compound; theory; lattice parameter along the a axis [Å]; unit-cell edge length c [Å]; measured
γ-AlTi; r2SCAN meta-GGA; 2.815; 4.052; AlTi (tetragonal P4/mmm): a = 2.831, c = 4.067 Å (phase in multiphase Ta-doped Ti-Al alloy, XRD Rietveld refinement)